DFT results

| formula | case | functional | remark | result |
|---|---|---|---|---|
| polar o-HfO₂ with 12.5% of the cations replaced by Lu and 3.12% of the O sites left vacant as compensation | 0 GPa, Hf₂₈Lu₄O₆₂ quasirandom supercell, single configuration | r2SCAN+rVV10 | - | Born effective charge Z* of Lu (average) 3.85 e; Born effective charge Z* of Hf (average) 5.13 e; Born effective charge Z* of O (average) -2.57 e |
| tetragonal (P42/nmc) HfO₂ co-doped with 3.12 at.% Lu and 3.12 at.% Ta (cation basis) | 0 GPa, Hf₃₀LuTaO₆₄ quasirandom supercell, single configuration | r2SCAN+rVV10 | the cell is held, and may deform if free | Born effective charge Z* of Lu (average) 3.93 e; Born effective charge Z* of Hf (average) 5.28 e; Born effective charge Z* of Ta (average) 6.10 e; Born effective charge Z* of O (average) -2.63 e |
| Lu-doped monoclinic Hf₀.₅Zr₀.₅O₂ (P21/c) with Lu on 6.25% of cation sites and charge-compensating vacancies on 1.56% of O sites | polar-phase (001) in-plane lattice, ε∥ = -2%, this phase in its lowest-energy epitaxial orientation, single quasirandom Hf₁₅Zr₁₅Lu₂O₆₃ supercell | r2SCAN+rVV10 | - | Born effective charge Z* of Lu (average) 3.79 e; Born effective charge Z* of Hf (average) 5.15 e; Born effective charge Z* of Zr (average) 5.25 e; Born effective charge Z* of O (average) -2.60 e |
| m-phase Hf₀.₅Zr₀.₅O₂ (P21/c) containing lutetium at 3.12% and tantalum at 3.12% of all cations | 0 GPa, Hf₁₅Zr₁₅LuTaO₆₄ quasirandom supercell, single configuration | r2SCAN+rVV10 | - | Born effective charge Z* of Lu (average) 3.86 e; Born effective charge Z* of Hf (average) 5.19 e; Born effective charge Z* of Zr (average) 5.26 e; Born effective charge Z* of Ta (average) 6.23 e; Born effective charge Z* of O (average) -2.61 e |
| tetragonal (P42/nmc) Hf0.5Zr0.5O2 with Lu on 12.5% of the cation sites and Nb on 12.5% of the cation sites | stress-free, one quasi-random Hf12Zr12Lu4Nb4O64 cell | r2SCAN+rVV10 | - | Born effective charge Z* of Lu (average) 4.00 e; Born effective charge Z* of Hf (average) 5.35 e; Born effective charge Z* of Zr (average) 5.43 e; Born effective charge Z* of Nb (average) 5.97 e; Born effective charge Z* of O (average) -2.65 e |
| m-phase ZrO₂ (P21/c) containing lutetium at 6.25% and tantalum at 6.25% of all cations | 0 GPa, Zr₂₈Lu₂Ta₂O₆₄ quasirandom supercell, single configuration | r2SCAN+rVV10 | - | Born effective charge Z* of Lu (average) 3.89 e; Born effective charge Z* of Zr (average) 5.31 e; Born effective charge Z* of Ta (average) 6.32 e; Born effective charge Z* of O (average) -2.64 e |